{"compound": "AlScInN3", "space_group": "P2/m", "method": "DFT (PBEsol)", "lowest ω_opt(Γ) (< 0 if imaginary) [cm^-1]": 120.9, "mean high-frequency relative permittivity": 8.388, "mean long-wavelength refractive index": 2.896}
{"compound": "AgAlSiTeSe3", "space_group": "P1", "method": "hybrid DFT (HSE06)", "theoretical energy gap [eV]": 2.70}